First-principles data

[DFT (r2SCAN)] orthorhombic Rh₃IrMn₂Ta₂ (Fmmm, #69) (remark: doubtful: it relaxed to a cell whose proportions differ from the given one's by over 8%): enthalpy of mixing ΔH_mix from the P4/mmm end members TaMnIr₂ and TaMnRh₂ = -6.378 meV per atom, Hill-averaged Poisson ratio = 0.317, longitudinal sound velocity vl (polycrystalline) = 5.144 km s⁻¹, transverse sound velocity vt of the polycrystalline aggregate = 2.665 km s⁻¹, θD from the mean sound velocity = 361.8 K
[DFT (PBEsol)] TaNb2V2N5 (P3m1): atomic volume = 9.8 Å3/atom
[HSEsol] rhombohedral Pd₃Se₂ (R32, #155), under an applied pressure of 5 GPa: DOS near EF (about ±0.2 eV) = 0.267 states/eV per atom
[DFT (r2SCAN)] rhombohedral LiSr₂O₂Br (R3̄m, #166): formation energy from the elements = -2.55 eV per atom